First-principles data

| compound | space group | case | method | remark | result | experiment |
|---|---|---|---|---|---|---|
| ilmenite nickel titanium oxide | R-3 | manganese substituting for titanium, dopant: Mn, 7.14% | HSE06 | not the ground state | cell parameter a 5.013 Å; cell parameter along the c axis 13.78 Å; ⟨d⟩ from the doped site to its 6 NNs 1.912 Å; change in average atomic volume -0.423 % | - |
| UNi4Al | F-43m | neutral nickel antisite on the aluminum site, relative to the pure elements, supercell of 24 atoms | mBEEF | doubtful: it includes the strain energy of another functional's geometry | formation energy 0.2 eV | - |
| chalcopyrite copper gallium telluride | I-42d | - | r2SCAN+SOC | - | theoretical largest gap near EF 0.547 eV; theoretical highest occupied to lowest unoccupied eigenvalue gap 0.547 eV | band gap 1.24 eV (300 K, p-type) |
| LiBaAlF6 | P312 | - | DD-RSH-CAM | - | theoretical largest gap near EF 13.47 eV; theoretical highest occupied to lowest unoccupied eigenvalue gap 13.47 eV | - |
| rhombohedral graphite (carbon) | R-3m | substitutional phosphorus atom, 1 out of 64 | rVV10 | - | substitution energy 3.5 eV | - |
| (110) CoV surface | Pm-3m | 8.1 Å slab | r2SCAN | doubtful | WF 4.4 eV | - |
| Cd2Zn3S3Se2 | Imm2 | (100) surface, 7.9 Å film | r2SCAN | - | ionization potential (IP) 6.1 eV | - |
| D88 pentatitanium trisilicide | - | zinc substituting for silicon, 1 out of 18 | PBEsol | - | DOS within ~0.4 eV of EF 0.705 states/eV per atom | - |
| Pt3Ni4 | R-3m | - | PBEsol | - | ΔEf 0.1 eV atom⁻¹ | - |
| TiIr4Zn2Ga | P4/mmm | hafnium substituting for titanium, 1 out of 4 | SOGGA | - | DOS within ~0.4 eV of EF 0.202 states/eV per atom | - |
| BaLaMn2S5 | P4/mmm | neutral lanthanum vacancy, relative to the pure elements, supercell of 36 atoms | HSE06 | not the ground state; doubtful: it includes the strain energy of another functional's geometry | formation energy 9.4 eV | - |
| (10-10) hexagonal palladium monotelluride surface | - | 7.2 Å slab | WC | doubtful: it includes the strain energy of another functional's geometry | surface formation energy 0.5 J m-2 | - |
| CaCo5Zn7 | C2 | neutral zinc antisite on the cobalt site (next to 4 Co and 6 Zn), 26-atom simulation cell | r2SCAN | - | DOS within ~0.4 eV of EF 0.419 states/eV per atom; spin polarization near EF -16.99 %; net spin magnetisation per cell 12.61 μB; maximum site-projected spin moment 1.835 μB | - |
| Rb2NaLiCu2As2 | Pm | - | PBEsol | doubtful | mh* (harmonic average over directions) 0.424 mₑ | - |
| LaAgGeTe3 | P21/m | neutral Te vacancy (next to 1 Ag, 2 Ge and 3 La), 24-atom cell, from the pure elements | PET-OMat-S (machine-learned potential) | - | formation energy 2.2 eV | - |
| MnIr2Ga | Fm-3m | Fe substituting for Mn, 1 in 8 | BEEF-vdW | - | DOS within ~0.4 eV of EF 0.528 states/eV per atom; spin polarization near EF 77.95 %; net spin magnetisation per cell 33.23 μB; maximum site-projected spin moment 3.467 μB | - |
| SiS2 | P21/c | - | SCAN | - | theoretical largest gap near EF 3.399 eV; theoretical highest occupied to lowest unoccupied eigenvalue gap 3.399 eV | - |
| Sc3AsTe | P21/m | - | HSE06 | - | DOS within ~0.2 eV of EF 0.539 states/eV per atom | - |
| Fe6PtNi2 | C2/m | (001) surface, 10.5 Å film | HSE06 | - | theoretical bandgap 0.0 eV | - |
| chalcopyrite AGS | I-42d | tungsten substituting for gallium, 1 out of 10 | r2SCAN+D3(BJ) | - | substitution energy 3.0 eV | - |
| CeCoSb2 | P4/nmm | - | PBEsol | - | DOS within ~0.2 eV of EF 1.000 states/eV per atom; spin polarization near EF -9.27 %; maximum site-projected spin moment 1.019 μB | - |
| K2HF | P4/mmm | barium substituting for potassium (next to 4 F and 2 H), 1 out of 16 | r2SCAN | - | cell parameter a 3.887 Å; cell parameter along the c axis 5.459 Å; ⟨d⟩ from the doped site to its 6 NNs 2.708 Å; change in average atomic volume 2.302 % | - |
| Si4GeSn3 | P3m1 | - | PET-OMAD-S (machine-learned potential) | - | bulk elastic modulus 61 GPa | - |
| NiPdCu4Si2 | Cmmm | - | PET-OMat-S (machine-learned potential) | - | ΔH_mix relative to NiCu2Si (I4/mmm) and PdCu2Si (I4/mmm) 15.56 meV atom⁻¹ | - |
| IrPt7 | Fm-3m | neutral platinum vacancy (next to 12 Pt), 32-atom simulation cell | OFR2 | - | DOS within ~0.4 eV of EF 1.481 states/eV per atom | - |
| Zr5Ni4Al | P4/m | niobium substituting for zirconium (4-fold site), 1 out of 15 | r2SCAN | - | cell parameter a 7.145 Å; cell parameter along the c axis 3.299 Å; ⟨d⟩ from the doped site to its 4 NNs 2.737 Å; change in average atomic volume -0.963 % | - |
| Cu2VS4 | - | arsenic substituting for sulfur in a sheet, 1 out of 16 | PBEsol | - | DOS within ~0.4 eV of EF 0.351 states/eV per atom | - |
| Ta3WS6Se2 | Imm2 | neutral selenium antisite on the sulfur site (next to 2 Ta and 1 W), relative to the pure elements, supercell of 24 atoms | optPBE-vdW | doubtful: it includes the strain energy of another functional's geometry | formation energy 0.7 eV | - |
| Ga6Al2As7Sb | Pmm2 | neutral arsenic vacancy (site 2 of 4), 32-atom simulation cell | mBEEF | doubtful: the moment doesn't fit the electron count, so bands are partly filled on this k-mesh | net spin magnetisation per cell 0.778 μB; maximum site-projected spin moment 0.111 μB | - |
| (10-10) Sc3Ru2Ir surface | P-3m1 | 11.7 Å slab | HSE06 | doubtful: it includes the strain energy of another functional's geometry | surface formation energy 2.3 J m-2 | - |
| Ca9Sn3O2 | P-3m1 | neutral calcium vacancy (14-fold site), 28-atom simulation cell | r2SCAN | - | theoretical highest occupied to lowest unoccupied eigenvalue gap 0.120 eV | - |
| (110) Heusler MnPd2In surface | - | 4.5 Å slab | HSE06 | doubtful | DOS within ~0.2 eV of EF 0.353 states/eV per atom | - |